crystal	space group	method	elastic constant C44 [GPa]	Poisson's ratio (Hill average)	longitudinal speed of sound in a polycrystal [km/s]	transverse speed of sound in a polycrystal [km/s]	elastic Debye temperature [K]
YSi2TaO8	I-4	PET-OMAD-S (machine-learned potential)	82.12	0.305	7.551	3.997	619.8